rhombohedral gallium aluminum phosphide GaAlP2 (#160), Vac_P⁰ (next to 1 Al and 3 Ga), 32-atom supercell, referenced to the pure elements by PBEsol+D3 (remark: doubtful: it includes the strain energy of another functional's geometry) → defect formation enthalpy ΔHf 3.38 eV
MoP2 (Cmc21) by GGA-PBEsol → cell volume per atom 14.4 Å3/atom
hexagonal chromium(II) selenide (#194) by GGA-PBEsol (remark: not the ground state) → lattice constant a 3.674 angstrom, unit-cell parameter c 5.783 angstrom, mass per unit volume 6.433 g/cm³, average nearest-neighbor distance 2.567 angstrom, shortest nearest-neighbor distance 2.567 angstrom [expt.: a = 3.691, c = 6.031 Å (NiAs type), density = 6.1 g/cm³]
rhombohedral BTO, Vac_Ti⁰, supercell size: 35 atoms by GGA-PBEsol → average displacement of first-nearest-neighbor atoms away from the defect site 0.218 angstrom, largest displacement of a host atom 0.278 angstrom